| Compound | Space group | System | Method | ²⁷Al quadrupolar coupling constant [MHz] | Atomic spin population (Voronoi partitioning) [electrons] |
|---|---|---|---|---|---|
| alpha-Al2O3 | R-3c | Mn-for-Al substitution (MnAl), charge +1, spin 3/2, about C3 symmetry, nucleus: Al with 6 O at 1.84 to 2.02 Å, 3.57 Å from the atom with the most spin, mean of 3 alike | r2SCAN on HSE06 geometries | 3.01 | 0.003 |
| wurtzite AlN | P63mc | Sc on Al's site next to Si on Al's site, charge 0, spin 1/2, about C1 symmetry, nucleus: Al with 4 N at 1.86 to 1.91 Å, 5.29 Å from the atom with the most spin | DD-PBE0 on HSE06 geometries | 2.30 | 0.011 |